| Crystal | Symmetry | Method | Density of states within about 0.2 eV of the Fermi level [states/eV per atom] |
|---|---|---|---|
| LaLu2NO2 | P-3m1 | DFT (LDA) | 0.209 |